According to HSE06 + Boltzmann transport with a constant mean free path, lanthanum palladium silicide (La3Pd5Si) (space group Imma, orthorhombic) (at the r2SCAN equilibrium geometry, lattice constants ordered a < c < b) (remark: the same calculation in r2SCAN missed its lab check) has a Hall carrier density at 295 K from the absolute value of the average Hall coefficient of 1.05 ×10²² cm⁻³ and a Hall mobility at 295 K divided by the mean free path in nm of 1.93 cm² V⁻¹ s⁻¹. According to r²SCAN + SOC + Boltzmann transport with a constant mean free path, Pd7Ga3 intermetallic (space group C2/m, monoclinic) (relaxed using the r2SCAN functional, b the shortest axis and a the longest) (remark: the same calculation in r2SCAN missed its lab check; so anisotropic that a polycrystal's value can lie far from the mean) has a Hall carrier density at 295 K from the absolute value of the average Hall coefficient of 15.8 ×10²² cm⁻³ and a Hall mobility at 295 K divided by the mean free path in nm of 0.205 cm² V⁻¹ s⁻¹. According to r²SCAN + SOC + Boltzmann transport with a constant mean free path, YAg2 intermetallic (space group I4/mmm, tetragonal) (at the r2SCAN equilibrium geometry) (remark: the same calculation in r2SCAN missed its lab check) has a Hall carrier density at 295 K from the absolute value of the average Hall coefficient of 6.84 ×10²² cm⁻³ and a Hall mobility at 295 K divided by the mean free path in nm of 0.550 cm² V⁻¹ s⁻¹. According to LAK + Boltzmann transport with a constant mean free path, NaTl intermetallic (space group P6_3/mmc, hexagonal) (at the r2SCAN equilibrium geometry) (remark: the same calculation in r2SCAN missed its lab check; so anisotropic that a polycrystal's value can lie far from the mean) has a Hall carrier density at 295 K from the absolute value of the average Hall coefficient of 0.0899 ×10²² cm⁻³ and a Hall mobility at 295 K divided by the mean free path in nm of 12.1 cm² V⁻¹ s⁻¹. According to LAK + Boltzmann transport with a constant mean free path, YNi2 (space group Fd-3m) (r2SCAN structure) (remark: the same calculation in r2SCAN missed its lab check; the mean Hall coefficient's sign depends on the scattering that is assumed) has a Hall carrier density at 295 K from the absolute value of the average Hall coefficient of 3.39 ×10²² cm⁻³ and a Hall mobility at 295 K divided by the mean free path in nm of 0.832 cm² V⁻¹ s⁻¹. At the r²SCAN + Boltzmann transport with a constant mean free path level, YNi4P2 (space group P42/mnm) (r2SCAN structure) (remark: this method missed its lab check) shows a Hall carrier density at 295 K from the absolute value of the average Hall coefficient of 1.93 ×10²² cm⁻³ and a Hall mobility at 295 K divided by the mean free path in nm of 1.97 cm² V⁻¹ s⁻¹. At the r²SCAN + Boltzmann transport with a constant mean free path level, Ti2CS (space group P6_3/mmc, hexagonal) (at the r2SCAN equilibrium geometry) (remark: this method missed its lab check) shows a Hall carrier density at 295 K from the absolute value of the average Hall coefficient of 0.385 ×10²² cm⁻³ and a Hall mobility at 295 K divided by the mean free path in nm of 5.64 cm² V⁻¹ s⁻¹. At the LAK + Boltzmann transport with a constant mean free path level, L21 ScPd2In (at the r2SCAN equilibrium geometry) (remark: the same calculation in r2SCAN missed its lab check; the lattice has imaginary phonons at 295 K in one or more functionals) shows a Hall carrier density at 295 K from the absolute value of the average Hall coefficient of 6.30 ×10²² cm⁻³ and a Hall mobility at 295 K divided by the mean free path in nm of 0.996 cm² V⁻¹ s⁻¹.